amorphous Zr50Bi30Te20 oxide / r2SCAN+rVV10 (remark: a learned potential made the glass) / gravimetric density: 6.055 g/cm³ / tensile modulus: 67.6 GPa / average cation CN: 5.49 / mean bond length ⟨d⟩: 2.138 Å / energy of formation: -2.48 eV atom⁻¹